Within GGA-PBEsol, the step along [001] on the (110) surface of Rh (Fm-3m) (unreconstructed, one layer high, from the vicinal (430) surface with terraces 9.3 Å wide) is found to have a lowering of the step energy by relaxation (per period) of 19 meV, a number of missing neighbours per period (within 3.20 Å, beyond the terraces') of 1, a step period of 3.77 Å and a step height of 1.33 Å.